First-principles data

Calculations on Ta3VO10 [Pm] with r2SCAN+D3(BJ) yield a ΔH_f of -2.90 eV per atom.
Calculations on BiBaLiTeO6 [F-43m] with DFT-r2SCAN yield a ΔH_f of -1.76 eV per atom.
With DFT-PBEsol, we obtain for AuLi [I41/amd] a ΔH_f of -0.46 eV per atom.
Calculations on CdHgBr4 [P-4m2] with DFT-r2SCAN (remark: doubtful: it includes the strain energy of another functional's geometry) yield a ΔH_f of -0.90 eV per atom.